* Sc11Rh4In9 in No. 65: r2SCAN+rVV10 volume per atom 20 A^3/atom
* NbTcAl in P4/nmm: DFT (r2SCAN) volume per atom 15 A^3/atom